Calculated properties

Calculations on VSSe (space group P3m1, #156) ((0001) plane strained biaxially by +2%) with PBE+D3(BJ) yield an out-of-plane strain normal to (0001) of -1.228 %.
Calculations on wurtzite CdSe ((0001) plane strained biaxially by -1.6%) with DFT-PBEsol yield an out-of-plane strain normal to (0001) of 1.473 %.
With DFT (LDA), we obtain for Ge5Si2C (space group P3m1, #156) ((0001) plane strained biaxially by +1%) an out-of-plane strain normal to (0001) of -0.373 %.
With DFT-PBE, we obtain for ordered Ga0.5Al1.5O3 (space group R3, #146) ((0001) plane strained biaxially by -2.4%) an out-of-plane strain normal to (0001) of 1.310 %.
With DFT-PBEsol, we obtain for ScInO3 (space group R3c, #161) ((0001) plane strained biaxially by -1%) an out-of-plane strain normal to (0001) of 1.049 %.
Calculations on α-Si3N4 (space group P31c, #159) ((0001) plane strained biaxially by -0.75%) with DFT-PBEsol yield an out-of-plane strain normal to (0001) of 0.443 %.
With DFT-PBE, we obtain for LaYO3 (space group P3m1, #156) ((0001) plane strained biaxially by +2.4%) an out-of-plane strain normal to (0001) of -2.725 %.
Calculations on Sb2Te3 (space group R-3m) (+1% biaxial strain in the (0001) plane) with PBE+D3(BJ) yield an out-of-plane strain normal to (0001) of -1.062 %.
With DFT-r2SCAN, we obtain for Zn2SSe (space group P3m1) (+0.8% biaxial strain in the (0001) plane) an out-of-plane strain normal to (0001) of -0.438 %.
With DFT-PBEsol, we obtain for ordered Sn0.5Si0.125Ge0.375 (space group P3m1, #156) ((0001) plane strained biaxially by -1.5%) an out-of-plane strain normal to (0001) of 0.924 %.
Calculations on PbSnSbCl (space group R3m) (+2% biaxial strain in the (0001) plane) with DFT-PBEsol yield an out-of-plane strain normal to (0001) of -2.947 %.
With PBE+D3(BJ), we obtain for WMoTa2S8 (space group P3m1) (-1% biaxial strain in the (0001) plane) an out-of-plane strain normal to (0001) of 0.240 %.
With DFT-PBEsol, we obtain for Zr3Si3N8 (space group R3, #146) ((0001) plane strained biaxially by -2.4%) an out-of-plane strain normal to (0001) of 1.359 %.
Calculations on Mn3SnN (space group R-3m) (+0.8% biaxial strain in the (0001) plane) with DFT-PBE yield an out-of-plane strain normal to (0001) of -0.408 %.
Calculations on hexagonal BN ((0001) plane strained biaxially by -1%) with rev-vdW-DF2 yield an out-of-plane strain normal to (0001) of -0.160 %.
Calculations on Ti2Ni2AlSb (space group R3m, #160) ((0001) plane strained biaxially by +1.6%) with DFT-PBEsol yield an out-of-plane strain normal to (0001) of -1.079 %.
With DFT-PBEsol, we obtain for Ga2Al2AsSb3 (space group R3m) (-0.5% biaxial strain in the (0001) plane) an out-of-plane strain normal to (0001) of 0.274 %.
Calculations on Ge2SbGaTe5 (space group P3m1, #156) ((0001) plane strained biaxially by -0.5%) with rev-vdW-DF2 yield an out-of-plane strain normal to (0001) of 0.637 %.
Calculations on ZrPCl (space group P3m1, #156) ((0001) plane strained biaxially by -0.8%) with PBE+D3(BJ) yield an out-of-plane strain normal to (0001) of 0.347 %.
Calculations on InSbSeTe2 (space group R3m, #160) ((0001) plane strained biaxially by -1.5%) with PBE+D3(BJ) yield an out-of-plane strain normal to (0001) of 1.718 %.
With DFT-PBE, we obtain for Ti2PBr (space group P-6m2, #187) ((0001) plane strained biaxially by +1%) an out-of-plane strain normal to (0001) of -0.541 %.
Calculations on IrCu6Al (space group R-3m, #166) ((0001) plane strained biaxially by -2%) with DFT-r2SCAN yield an out-of-plane strain normal to (0001) of 1.651 %.
Calculations on ordered Sn0.8Ge0.2S0.6Te0.4 (space group R3m, #160) ((0001) plane strained biaxially by +1%) with DFT-PBE yield an out-of-plane strain normal to (0001) of -1.276 %.
With PBE+D3(BJ), we obtain for Sc2Se2Te (space group R3m) (-1% biaxial strain in the (0001) plane) an out-of-plane strain normal to (0001) of 0.546 %.
With DFT-PBEsol, we obtain for InGa2N3 (space group P3m1, #156) ((0001) plane strained biaxially by +2%) an out-of-plane strain normal to (0001) of -1.109 %.
With DFT-PBEsol, we obtain for LiCaGaAs2 (space group P3m1, #156) ((0001) plane strained biaxially by -3.6%) an out-of-plane strain normal to (0001) of 2.048 %.
Calculations on MoWS4 (space group P-6m2) (+1% biaxial strain in the (0001) plane) with PBE+D3(BJ) yield an out-of-plane strain normal to (0001) of -0.321 %.
Calculations on V2RuCoSi2 (space group R-3m, #166) ((0001) plane strained biaxially by -1.5%) with DFT-PBEsol yield an out-of-plane strain normal to (0001) of 1.763 %.
Calculations on α-Rh2O3 ((0001) plane strained biaxially by +0.8%) with DFT-PBE yield an out-of-plane strain normal to (0001) of -0.970 %.
With DFT-PBE, we obtain for Hf2NbTi2C5 (space group R3m) (-0.75% biaxial strain in the (0001) plane) an out-of-plane strain normal to (0001) of 0.414 %.
Calculations on Li2TaNbO6 (space group R3) (-0.5% biaxial strain in the (0001) plane) with DFT-PBEsol yield an out-of-plane strain normal to (0001) of 0.172 %.
With DFT-PBE, we obtain for Sc2InAlO6 (space group R3) (-1% biaxial strain in the (0001) plane) an out-of-plane strain normal to (0001) of 0.828 %.